First-principles data

Within DFT-r2SCAN, an In atom (bonded to 5 O; 3.47 Å from the defect) at interstitial H (charge +1; as a hydroxyl; nearest metals In at 2.6 Å, In at 2.6 Å, In at 2.9 Å, Ga at 3.1 Å and In at 3.1 Å) in amorphous InGaZnO4 of low density (5.24 g/cm³) (remark: such values missed their lab check, which had only other elements; a learned potential made the glass) is found to have an indium-115 quadrupolar coupling C_Q of -288 MHz and an EFG asymmetry parameter η of 0.65.